Calculated properties

Task: estimate the r2SCAN+rVV10 result for MnPd<sub>9</sub>Ta<sub>2</sub> (I4/mmm, No. 139) (remark: not the ground state).
Answer: calculated bandgap 0.00 eV

Q: What does PBEsol give for CsLaSeTe (R3m, No. 160)?
A: The calculated bandgap is 1.60 eV.